compound & symmetry & theory & mean atomic volume [A^3/atom] \\
\hline
HfCuAl5 & P4/mmm & GGA-PBEsol & 16.3 \\
MgTiZn2 & Fm-3m & HSE12 & 16.1 \\